formula & space group & case & theory & result \\
\hline
AlInP$_{2}$ & R3m & (11$\bar{2}$0) in-plane biaxial strain of +2% & LDA & strain energy per atom 8.679 meV per atom; average in-plane normal stress (+ tensile, − compressive) 3.057 GPa \\
Al$_{3}$As$_{3}$InP & Pmm2 & -3% uniaxial deformation along [010] & r2SCAN & strain energy per atom 7.728 meV per atom; stress along the uniaxial loading direction (positive for tension) -3.552 GPa \\
Sr2CdO3 & Imm2 & +0.8% biaxial strain in the (001) plane & AM05 & strain energy per atom 1.208 meV per atom; average in-plane normal stress (+ tensile, − compressive) 1.504 GPa \\
Ca$_{3}$O$_{4}$Zn & Cmmm & -0.8% uniaxial deformation along [001] & MACE-MPA-0 (machine-learned potential) & strain energy per atom 0.345 meV per atom; stress along the uniaxial loading direction (positive for tension) -1.079 GPa \\
A15 AuTa$_{3}$ & Pm$\bar{3}$n & (001) in-plane biaxial strain of +0.5% & EAM (force field) & strain energy per atom 0.905 meV per atom; average in-plane normal stress (+ tensile, − compressive) 1.526 GPa \\
CsK$_{2}$O$_{8}$P$_{2}$Sc & P$\bar{3}$m1 & -1.2% uniaxial deformation along [11$\bar{2}$0] & PBEsol & strain energy per atom 0.854 meV per atom; stress along the uniaxial loading direction (positive for tension) -1.554 GPa \\
α-O$_{7}$V$_{2}$Zn$_{2}$ & - & [010], [100] shear strain component = +1.5% & r2SCAN & strain energy per atom 0.232 meV per atom; shear stress 0.377 GPa \\
HgZn4Se2Te3 & R3m & +2.4% uniaxial strain along [11-20] & PBEsol & strain energy per atom 2.510 meV per atom; stress along the uniaxial loading direction (positive for tension) 1.289 GPa \\
S$_{5}$TeZn$_{6}$ & Cm & +2% strain along the [010] axis, no transverse cell relaxation & r2SCAN+D4 & strain energy per atom 3.211 meV per atom; stress along the uniaxial loading direction (positive for tension) 2.439 GPa \\
Al$_{3}$As$_{2}$P & I$\bar{4}$m2 & +1.6% equibiaxial strain in (110), other strain components zero & r2SCAN & strain energy per atom 6.229 meV per atom; average in-plane normal stress (+ tensile, − compressive) 2.752 GPa \\
V2TiSiC4 & P3m1 & +0.75% uniaxial strain along [0001] & MACE-MPA-0 (machine-learned potential) & strain energy per atom 0.364 meV per atom; stress along the uniaxial loading direction (positive for tension) 1.321 GPa \\
Ba$_{2}$GaNbO$_{6}$ & Fm$\bar{3}$m & (111) in-plane biaxial strain of -3% & r2SCAN & strain energy per atom 28.84 meV per atom; average in-plane normal stress (+ tensile, − compressive) -12.29 GPa \\
Cu$_{8}$NiPt & P4/m & +1.6% equibiaxial strain in (001), other strain components zero & PET-MAD-S 1.6 (machine-learned potential) & strain energy per atom 5.664 meV per atom; average in-plane normal stress (+ tensile, − compressive) 4.668 GPa \\
rhombohedral Al$_{4}$C$_{3}$ & - & (11$\bar{2}$0) in-plane biaxial strain of +1.5% & PBEsol & strain energy per atom 5.448 meV per atom; average in-plane normal stress (+ tensile, − compressive) 5.146 GPa \\
Co$_{2}$HfSi$_{2}$ & I4/mmm & (100) in-plane biaxial strain of +3% & PET-MAD-S 1.6 (machine-learned potential) & strain energy per atom 22.42 meV per atom; average in-plane normal stress (+ tensile, − compressive) 8.725 GPa \\
Sb4Se4TeS & P2/m & -1% biaxial strain in the (001) plane & r2SCAN+D3(BJ) & strain energy per atom 1.619 meV per atom; average in-plane normal stress (+ tensile, − compressive) -0.950 GPa \\